At the HSE level, a neutral Y-on-In antisite in a sheet of YInI6 (32-atom cell) shows an ionization energy of 7.21 eV.
According to r²SCAN, the Au2Cu3InSn6 (10-10) surface [P-3m1] (d_slab = 11.2 Å) has an average distance from each atom to its closest neighbor of 2.666 Å, a slab thickness between the outermost nuclei of 10.08 Å and a minimum interatomic distance of 2.598 Å.
According to r2SCAN+SOC, the Ag4Cu3 (100) surface [C2/m] (d_slab = 9.4 Å) has a surface energy γ of 1.18 J m⁻².
At the r²SCAN level, the NaSO2 (001) surface [P2/c] (d_slab = 11.5 Å) shows a theoretical band gap of 0.00 eV.
According to GGA-PBEsol, Cs2SnBr4I2 [I4/mmm] has a stiffness matrix element C44 of 7.36 GPa, a Poisson's ratio (Hill) of 0.282, a longitudinal wave speed cL in a polycrystal of 1.983 km s⁻¹, a transverse sound velocity vt of the polycrystalline aggregate of 1.092 km s⁻¹ and a Debye temperature ΘD from the average sound velocity of 107.9 K.
At the HSE level, the Mg8AuAl2 (001) surface [Immm] (d_slab = 14.3 Å) (remark: doubtful) shows a D(E) averaged from about 0.2 eV below to about 0.2 eV above EF of 0.344 states/eV per atom.
According to r²SCAN, the (010) surface of LaCoAl [C2/m] (6.6 Å film) has a D(E) averaged from about 0.2 eV below to about 0.2 eV above EF of 0.789 states/eV per atom.
According to GGA-PBEsol, EuHBr [P4/nmm] has a unit-cell parameter a of 4.053 Å and a unit-cell edge length c of 7.070 Å. Experiment gives EuHBr (P4/nmm) a = 4.196, c = 7.22 Å (matlockite type (PbFCl), single crystal, single-crystal X-ray diffraction).
According to r²SCAN, a neutral N monovacancy (V_N) (site 1 of 3) in HfZr3N2 [Cmmm] (simulation box of 24 atoms) has a mean radial displacement of the defect's first coordination shell (positive outward) of 0.052 Å and a maximum atomic displacement in the host lattice of 0.090 Å.
According to r2SCAN+D3(BJ)-ATM, a neutral Br-on-S antisite in Cs2NbSBr5 [I4mm] (36-atom cell) has a total magnetization of the cell of 1 μB and a largest local magnetic moment (spin contribution) of 0.743 μB.
At the GGA-PBEsol level, a (100) film of CeCu2Si2 (about 8 Å thick, with Y for the outermost Ce) shows an average distance from each atom to its closest neighbor of 2.465 Å, a separation of the outermost nuclei along the surface normal of 6.182 Å and a minimum distance d_min from a substitution site to any atom in the rest of the slab of 2.979 Å.
At the PET-OMAD-S (machine-learned potential) level, Cu12Al3Ge [Im-3m] shows an atomic volume of 12.0 Å3/atom.